Crystal; System; Method; Remark; Binding energy (positive if bound) relative to interstitial H 5.8 Å into the amorphous InGaZn4O7 (Fermi level at the VBM of amorphous InGaZn4O7) [eV]; Binding energy (positive if bound) relative to interstitial H 5.8 Å into the amorphous InGaZn4O7 (Fermi level at the CBM of amorphous InGaZn4O7) [eV]
O vacancy with added H near the amorphous HfO2/amorphous InGaZn4O7 interface; 2.7 Å into the amorphous InGaZn4O7 from interface 1; HSE06 hybrid DFT; "one site in one model; includes a wider rearrangement of the stack; a lower structure may be missing; the passivant doesn't stay bonded at the defect; not checked against measurements"; 0.31; 0.31